DFT results

| compound | space group | system | theory | remark | result |
|---|---|---|---|---|---|
| RhAuCuZn(110) surface | F-43m, no. 216 | d_slab = 4.3 Å | DFT-PBEsol | - | E_vac − EF 4.93 eV |
| Cu3Sn(100) surface | I4/mmm, no. 139 | d_slab = 7.7 Å | DFT-r2SCAN | - | E_surf 1.13 J/m2 |
| MgPd5Zn2(100) surface | I4/mmm, no. 139 | d_slab = 6.1 Å | r2SCAN+D3(BJ)+SOC | doubtful: it includes the strain energy of another functional's geometry | E_surf 1.91 J/m2 |
| MgCd2Se3 | P1, no. 1 | N-for-Se substitution (NSe) (site 1 of 6), 1-in-12 replacement | r2SCAN+D3(BJ) | doubtful: it includes the strain energy of another functional's geometry | substitution energy 3.66 eV |
| ordered Ga0.2Al0.8As0.2Sb0.8(11-20) surface | R3m, no. 160 | d_slab = 6.4 Å | r2SCAN+D3(BJ) | - | IP 5.19 eV |
| YIn7P8 | P4/mmm | far pair | r2SCAN+SOC | - | average DOS within approximately ±0.4 eV of the Fermi level 0.434 states/eV per atom |
| barium orthothiosilicate | P21/m, no. 11 | neutral Ba vacancy (VBa) (11-fold site), cell size N_atoms = 28 | TASK | - | calculated max. energy gap near EF 4.642 eV; calculated energy gap between occupied and unoccupied states 0.000 eV |
| Rh4Co | C2/m, no. 12 | - | r2SCAN-L | doubtful: it includes the strain energy of another functional's geometry | ΔEf 0.06 eV per atom |